Pt5MgP (P4/mmm) | DFT (r2SCAN) | e-ph resistivity at room temperature (I ∥ ab) 14.81 micro-ohm cm | e-ph resistivity at room temperature (I ∥ c) 15.01 micro-ohm cm | λ_ep 0.257 | electron mean free path λ (300 K) 12.55 nm
CuCoY2C (P4/mmm) | DFT (r2SCAN) | e-ph resistivity at room temperature (I ∥ ab) 22.12 micro-ohm cm | e-ph resistivity at room temperature (I ∥ c) 11.11 micro-ohm cm | λ_ep 0.251 | electron mean free path λ (300 K) 10.83 nm
In2Pt2Ba (I4/mmm) | DFT-PBEsol | e-ph resistivity at room temperature (I ∥ ab) 16.27 micro-ohm cm | e-ph resistivity at room temperature (I ∥ c) 24.08 micro-ohm cm | λ_ep 0.449 | electron mean free path λ (300 K) 7.241 nm
Zr3C2N (I4/mmm) | DFT (r2SCAN) | e-ph resistivity at room temperature (I ∥ ab) 15.68 micro-ohm cm | e-ph resistivity at room temperature (I ∥ c) 15.46 micro-ohm cm | λ_ep 0.422 | electron mean free path λ (300 K) 9.881 nm
Ga6RhLa (P4/mmm) | DFT (r2SCAN) | e-ph resistivity at room temperature (I ∥ ab) 18.66 micro-ohm cm | e-ph resistivity at room temperature (I ∥ c) 32.28 micro-ohm cm | λ_ep 0.469 | electron mean free path λ (300 K) 7.782 nm
Ag2V2C (R-3m) | DFT (r2SCAN) | e-ph resistivity at room temperature (I ∥ ab) 34.82 micro-ohm cm | e-ph resistivity at room temperature (I ∥ c) 62.88 micro-ohm cm | electron mean free path λ (300 K) 3.713 nm
SrZnPdGe2 (I-4m2), on the lattice of SrMgPdGe2 | DFT (r2SCAN) | e-ph resistivity at room temperature (I ∥ ab) 28.31 micro-ohm cm | e-ph resistivity at room temperature (I ∥ c) 26.08 micro-ohm cm | λ_ep 0.510 | electron mean free path λ (300 K) 6.287 nm
BaCuZnIn (R3m) | DFT (r2SCAN) | e-ph resistivity at room temperature (I ∥ ab) 30.66 micro-ohm cm | e-ph resistivity at room temperature (I ∥ c) 102.2 micro-ohm cm | λ_ep 0.772 | electron mean free path λ (300 K) 5.244 nm
Al3PtTa2 (P63/mmc), in the Ta2NiAl3 lattice | DFT-PBEsol | e-ph resistivity at room temperature (I ∥ ab) 23.51 micro-ohm cm | e-ph resistivity at room temperature (I ∥ c) 6.920 micro-ohm cm | λ_ep 0.121 | electron mean free path λ (300 K) 19.81 nm
VWCN (P3m1) | DFT (r2SCAN) (remark: doubtful) | e-ph resistivity at room temperature (I ∥ ab) 25.65 micro-ohm cm | e-ph resistivity at room temperature (I ∥ c) 24.57 micro-ohm cm | λ_ep 0.110 | electron mean free path λ (300 K) 17.87 nm
LaW2Al4 (I4/mmm) | DFT (r2SCAN) | e-ph resistivity at room temperature (I ∥ ab) 28.09 micro-ohm cm | e-ph resistivity at room temperature (I ∥ c) 40.00 micro-ohm cm | λ_ep 0.422 | electron mean free path λ (300 K) 5.707 nm
AlGa2Hf (I4/mmm), in the TaGa2Al lattice | DFT-PBEsol | e-ph resistivity at room temperature (I ∥ ab) 9.753 micro-ohm cm | e-ph resistivity at room temperature (I ∥ c) 9.445 micro-ohm cm | λ_ep 0.221 | electron mean free path λ (300 K) 15.99 nm
Hf4N2AsSb (P-6m2) | DFT (r2SCAN) | e-ph resistivity at room temperature (I ∥ ab) 42.05 micro-ohm cm | e-ph resistivity at room temperature (I ∥ c) 46.79 micro-ohm cm | λ_ep 0.506 | electron mean free path λ (300 K) 6.199 nm
Nb2BP (P63/mmc) | DFT (r2SCAN) | e-ph resistivity at room temperature (I ∥ ab) 30.84 micro-ohm cm | e-ph resistivity at room temperature (I ∥ c) 15.17 micro-ohm cm | λ_ep 0.310 | electron mean free path λ (300 K) 10.66 nm
In3MgBa (I4mm) | DFT (r2SCAN) | e-ph resistivity at room temperature (I ∥ ab) 27.23 micro-ohm cm | e-ph resistivity at room temperature (I ∥ c) 85.23 micro-ohm cm | λ_ep 0.485 | electron mean free path λ (300 K) 7.089 nm
GaZn2Ti3 (P4/mmm) | DFT (r2SCAN) | e-ph resistivity at room temperature (I ∥ ab) 23.68 micro-ohm cm | e-ph resistivity at room temperature (I ∥ c) 43.40 micro-ohm cm | λ_ep 0.481 | electron mean free path λ (300 K) 4.234 nm
Zr5C2N3 (P-6m2) | DFT (r2SCAN) | e-ph resistivity at room temperature (I ∥ ab) 83.97 micro-ohm cm | e-ph resistivity at room temperature (I ∥ c) 39.65 micro-ohm cm | λ_ep 0.764 | electron mean free path λ (300 K) 2.989 nm
Mo3Si4 (I4/mmm) | DFT-PBEsol | e-ph resistivity at room temperature (I ∥ ab) 37.01 micro-ohm cm | e-ph resistivity at room temperature (I ∥ c) 38.22 micro-ohm cm | λ_ep 0.182 | electron mean free path λ (300 K) 11.09 nm
ZnPt2Ru (I-4m2) | DFT (r2SCAN) | e-ph resistivity at room temperature (I ∥ ab) 45.02 micro-ohm cm | e-ph resistivity at room temperature (I ∥ c) 68.09 micro-ohm cm | λ_ep 0.403 | electron mean free path λ (300 K) 4.415 nm
Rh3Ru (I4/mmm) | DFT (r2SCAN) | e-ph resistivity at room temperature (I ∥ ab) 7.482 micro-ohm cm | e-ph resistivity at room temperature (I ∥ c) 8.843 micro-ohm cm | λ_ep 0.522 | electron mean free path λ (300 K) 5.661 nm
ZnCuNiLa (R3m) | DFT (r2SCAN) | e-ph resistivity at room temperature (I ∥ ab) 28.20 micro-ohm cm | e-ph resistivity at room temperature (I ∥ c) 70.48 micro-ohm cm | λ_ep 0.698 | electron mean free path λ (300 K) 3.935 nm
Ga4BaSi3 (P4/mmm) | DFT-PBEsol | e-ph resistivity at room temperature (I ∥ ab) 9.648 micro-ohm cm | e-ph resistivity at room temperature (I ∥ c) 68.15 micro-ohm cm | λ_ep 0.447 | electron mean free path λ (300 K) 10.73 nm
CdAgPdBa (R3m), in the BaPdAgIn lattice | DFT-PBEsol | e-ph resistivity at room temperature (I ∥ ab) 13.86 micro-ohm cm | e-ph resistivity at room temperature (I ∥ c) 44.17 micro-ohm cm | λ_ep 0.320 | electron mean free path λ (300 K) 9.939 nm
AlGaNAs (P3m1), P = 9 GPa | DFT (r2SCAN) | e-ph resistivity at room temperature (I ∥ ab) 37.67 micro-ohm cm | e-ph resistivity at room temperature (I ∥ c) 49.60 micro-ohm cm | λ_ep 0.265 | electron mean free path λ (300 K) 18.12 nm